{"compound": "AgNiP", "space_group": "F-43m", "method": "GGA-PBEsol", "formation energy [eV atom⁻¹]": 0.0}
{"compound": "Sc4Zn3Ga", "space_group": "R-3m", "method": "HSE", "remark": "doubtful: it includes the strain energy of another functional's geometry", "formation energy [eV atom⁻¹]": -0.5}
{"compound": "KAuS", "space_group": "#62", "method": "GGA-PBEsol", "formation energy [eV atom⁻¹]": -0.7}
{"compound": "ordered Hf0.25Ti0.75N", "space_group": "#221", "method": "GGA-PBEsol", "formation energy [eV atom⁻¹]": -1.9}